Calculated properties

We ran RPBE on Ru diffusion along the Σ5 (001) twist grain boundary in fcc Rh (remark: the same calculation in r2SCAN missed its lab check; not relaxed in its magnetic state) and found that its segregation energy from the Rh lattice interior, most stable bulk site as reference (negative = stable segregation) is -0.06 eV.